{"formula": "BiGeO5Sb", "sg": "#8", "case": "under uniaxial strain of +2.4% in the [001] direction, other dimensions fixed", "xc": "HSE06", "calculated E_gap [eV]": 3.43}
{"formula": "AgAl2Ru2Ti", "sg": "#65", "xc": "HSE06", "DOS within ~0.2 eV of EF [states/eV per atom]": 0.410}
{"formula": "Au2Si2Y", "sg": "#139", "xc": "optPBE-vdW", "min. optical phonon freq. at Γ (imag. as negative) [cm^-1]": 40.09}
{"formula": "AgSnY", "sg": "#187", "xc": "r²SCAN", "DOS within ~0.4 eV of EF [states/eV per atom]": 0.296, "direction-averaged Drude plasma frequency [eV]": 1.740, "basal-plane Drude plasma energy ħω_p [eV]": 1.942, "bare c-axis plasma frequency ωp,c [eV]": 1.241, "orientationally averaged ρλ figure of merit [10⁻¹⁶ Ω m²]": 75.61, "resistivity–mean free path product in the basal plane [10⁻¹⁶ Ω m²]": 62.78}
{"formula": "Cl4CsIn2Tl", "sg": "#10", "xc": "PET-OMat-S (machine-learned potential)", "remark": "without LO-TO splitting", "highest-frequency Γ mode without LO–TO splitting [cm^-1]": 146}
{"formula": "PbCdSnTe3", "sg": "P3m1", "xc": "HSE06", "modulus of rigidity (Hill average) [GPa]": 14.86, "VRH-averaged elastic modulus E [GPa]": 40.02, "second-order elastic constant C11 [GPa]": 68.25, "second-order elastic constant C12 [GPa]": 34.22, "second-order elastic constant C13 [GPa]": 31.90, "second-order elastic constant C33 [GPa]": 59.63}
{"formula": "W2TiCuAl8", "sg": "P312", "xc": "EAM (force field)", "remark": "doubtful: it relaxed to a cell whose proportions differ from the given one's by over 8%", "modulus of rigidity (Hill average) [GPa]": 28.39, "VRH-averaged elastic modulus E [GPa]": 76.47, "second-order elastic constant C11 [GPa]": 148.0, "second-order elastic constant C12 [GPa]": 82.32, "second-order elastic constant C13 [GPa]": 47.24, "second-order elastic constant C33 [GPa]": 115.5}
{"formula": "HgMg3S2Se2", "sg": "#160", "xc": "PET-MAD-S 1.6 (machine-learned potential)", "formation enthalpy [eV/atom]": -1.21}